| formula | case | theory | remark | result |
|---|---|---|---|---|
| reaction MoH2Cp2* → MoHCp2* + H* on Mo(111) | - | harmonic transition-state theory on rev-vdW-DF2 | this method missed its lab check on barriers; an adsorbate's ring lies on the surface, and has nearly left its metal; it probably has a faster way to split | lg(k$_{fwd}$/s⁻¹) at 200 °C 12.6; lg(k$_{fwd}$/s⁻¹) at 300 °C 12.9; lg(k$_{fwd}$/s⁻¹) at 400 °C 13.1; log₁₀(k_−1/s⁻¹), reverse step, per site with θ = 1 for each reacting adsorbate, T = 300 °C 13.1 |
| the reaction SiI2N(CH3)2* → N(CH3)2* + SiI2* on Si-terminated ZrSi2(021) (axes c < a < b) | - | harmonic transition-state theory on RPBE//rev-vdW-DF2 | the barrier may be too low, as DFT didn't follow the whole path | lg(k$_{fwd}$/s⁻¹) at 200 °C 9.6; lg(k$_{fwd}$/s⁻¹) at 300 °C 10.2; lg(k$_{fwd}$/s⁻¹) at 400 °C 10.6; log₁₀(k_−1/s⁻¹), reverse step, per site with θ = 1 for each reacting adsorbate, T = 300 °C 3.4 |
| the reaction IrCp(CO)2* + O* → IrCp(CO)* + CO2* on Ir(100) | - | harmonic transition-state theory on RPBE//rev-vdW-DF2 | an adsorbate's ring lies on the surface, and has nearly left its metal; the saddle is only one stage's, and another may be higher; DFT didn't follow the whole path | 200 °C forward rate constant per site at unit coverages, log10(k/s⁻¹) -7.8; 300 °C forward rate constant per site at unit coverages, log10(k/s⁻¹) -4.1; 400 °C forward rate constant per site at unit coverages, log10(k/s⁻¹) -1.6; log₁₀(k_−1/s⁻¹), reverse step, per site with θ = 1 for each reacting adsorbate, T = 300 °C 2.3 |
| the reaction Ru(Cp)* → Ru* + (Cp)* on Al-terminated RuAl(100) precovered with 7.4 Al per nm² | 1.07 nm² cell | harmonic transition-state theory on RPBE//rev-vdW-DF2 | DFT didn't follow the whole path | lg(k$_{fwd}$/s⁻¹) at 200 °C -9.0; lg(k$_{fwd}$/s⁻¹) at 300 °C -5.1; lg(k$_{fwd}$/s⁻¹) at 400 °C -2.4; log₁₀(k_−1/s⁻¹), reverse step, per site with θ = 1 for each reacting adsorbate, T = 300 °C 12.9 |